Simulation summary

Ca2 F6 Sr1 (I4/mmm, no. 139), ε_[100] = -1.5%, uniaxial by DFT-PBEsol → calculated minimum vertical band gap 7.127 eV